Computed values

compound & case & theory & remark & result \\
\hline
amorphous In-Ga mixed oxide with a molar In-to-Ga ratio of 1:5 & O atom (bonded to 3 Ga at 1.81 to 1.94 Å) (the lower in coupling of 2 such), defect-free, melt-quenched sample 3 & r²SCAN with semicore states & such values missed their lab check; a learned potential made the glass & ¹⁷O C_Q 4.21 MHz \\
InGaZnO$_4$ in the amorphous phase & O atom (bonded to 1 In and 2 Ga; 3.49 Å from the defect) at interstitial H (charge +1; as a hydroxyl; nearest metals Ga at 2.5 Å, Ga at 2.5 Å, In at 2.8 Å, In at 2.8 Å and Ga at 3.2 Å) & r2SCAN meta-GGA & such values missed their lab check; a learned potential made the glass; includes a lasting rearrangement of the glass & ¹⁷O C_Q 3.45 MHz; asymmetry η$_Q$ of the quadrupole coupling tensor 0.76 \\
amorphous In-Ga oxide (In:Ga = 2:1) & O atom (bonded to 3 In; 3.14 Å from the defect) at an O vacancy holding one H (charge +1; as H on metal; the missing O was bonded to 4 In; nearest metals In at 2.1 Å, In at 2.1 Å, In at 2.4 Å, In at 2.5 Å and Ga at 3.4 Å) & r2SCAN meta-GGA & such values missed their lab check; a learned potential made the glass & ¹⁷O C_Q 3.73 MHz; asymmetry η$_Q$ of the quadrupole coupling tensor 0.46 \\
non-crystalline In–Ga–Zn oxide with [In]:[Ga]:[Zn] = 3:1:1 & O atom (bonded to 3 In and 1 Zn; 2.50 Å from the defect) at an O vacancy (charge 0; the missing O was bonded to 2 In and 2 Zn; nearest metals Zn at 1.6 Å, Zn at 1.8 Å, In at 1.8 Å, In at 2.5 Å and Zn at 3.7 Å) & LAK on r²SCAN geometries & such values missed their lab check; a learned potential made the glass & ¹⁷O C_Q -2.18 MHz \\
amorphous Ga-Zn oxide (Ga:Zn = 2:1) & O atom (bonded to 3 Ga; 3.66 Å from the defect) at an O vacancy holding two H (charge +2; as one H on metal and a hydroxyl; the missing O was bonded to 2 Ga and 2 Zn; nearest metals Ga at 1.7 Å, Ga at 2.3 Å, Zn at 2.4 Å, Zn at 2.5 Å and Ga at 3.5 Å) & r2SCAN meta-GGA & such values missed their lab check; a learned potential made the glass & ¹⁷O C_Q 5.80 MHz; asymmetry η$_Q$ of the quadrupole coupling tensor 0.08 \\
amorphous In-Ga-Zn oxide (In:Ga:Zn = 2:1:2) & O atom (bonded to 1 In, 1 Ga and 1 Zn; 3.19 Å from the defect) at an O vacancy holding one H (charge +1; as H on metal; the missing O was bonded to 2 In and 1 Ga; nearest metals In at 2.0 Å, Ga at 2.0 Å, In at 2.1 Å, Ga at 3.2 Å and Zn at 3.6 Å) & HSE06 on r²SCAN geometries & such values missed their lab check; a learned potential made the glass; includes a lasting rearrangement of the glass; the sign means little, as η is near 1 & ¹⁷O C_Q 4.78 MHz \\
amorphous In-Ga oxide (In:Ga = 3:1) & O atom (bonded to 1 In and 2 Ga; 2.56 Å from the defect) at an O vacancy (charge 0; the missing O was bonded to 2 In and 2 Ga; nearest metals Ga at 1.7 Å, In at 2.3 Å, Ga at 2.4 Å, In at 2.5 Å and Ga at 3.5 Å) & r2SCAN meta-GGA & such values missed their lab check; a learned potential made the glass; the structure isn't a minimum in HSE06; it may ionize in a larger cell; the sign means little, as η is near 1 & ¹⁷O C_Q -4.84 MHz; asymmetry η$_Q$ of the quadrupole coupling tensor 0.97 \\
non-crystalline In–Ga–Zn oxide with [In]:[Ga]:[Zn] = 3:2:1 & O atom (bonded to 2 In and 1 Ga; 2.57 Å from the defect) at interstitial H (charge -1; as H on metal; nearest metals Zn at 1.7 Å, In at 2.0 Å, Ga at 3.0 Å, In at 3.3 Å and Zn at 3.4 Å) & r2SCAN meta-GGA & such values missed their lab check; a learned potential made the glass; usually not the lowest form at this charge; includes a lasting rearrangement of the glass & ¹⁷O C_Q 5.45 MHz; asymmetry η$_Q$ of the quadrupole coupling tensor 0.41 \\
Ga$_2$O$_3$ in the amorphous phase & O atom (neighbours Ga at 1.83 Å (which has 4 O), Ga at 1.88 Å (4 O), Ga at 1.90 Å (4 O); 3.37 Å from the defect) at an O vacancy holding one H (charge -1; as H on metal; the missing O was bonded to 3 Ga; nearest metals Ga at 1.9 Å, Ga at 2.0 Å, Ga at 2.2 Å, Ga at 3.0 Å and Ga at 3.2 Å) & r2SCAN meta-GGA & such values missed their lab check; a learned potential made the glass; metals trap two of the electrons & ¹⁷O C_Q 5.92 MHz; asymmetry η$_Q$ of the quadrupole coupling tensor 0.43 \\
non-crystalline In–Ga–Zn oxide with [In]:[Ga]:[Zn] = 2:1:3 & O atom (bonded to 1 Ga and 3 Zn; 2.85 Å from the defect) at interstitial H (charge +1; as a hydroxyl; nearest metals Zn at 2.3 Å, Ga at 2.5 Å, Ga at 2.6 Å, In at 2.6 Å and In at 2.9 Å) & LAK on r²SCAN geometries & such values missed their lab check; a learned potential made the glass & ¹⁷O C_Q -2.74 MHz \\
non-crystalline In–Ga–Zn oxide with [In]:[Ga]:[Zn] = 4:1:1 & O atom (bonded to 3 In; to 3 In and 1 Zn without the defect; 2.70 Å from the defect) at interstitial H (charge -1; as H on metal; nearest metals Zn at 1.6 Å, In at 2.4 Å, Ga at 2.9 Å, In at 3.0 Å and In at 3.0 Å) & LAK on r²SCAN geometries & such values missed their lab check; a learned potential made the glass; usually not the lowest form at this charge & ¹⁷O C_Q 3.35 MHz \\
amorphous Ga-Zn oxide (Ga:Zn = 1:1) & O atom (bonded to 2 Ga and 1 Zn at 1.84 to 2.03 Å), defect-free, quenched sample 4 & LAK on r²SCAN geometries & such values missed their lab check; a learned potential made the glass & ¹⁷O C_Q 3.47 MHz \\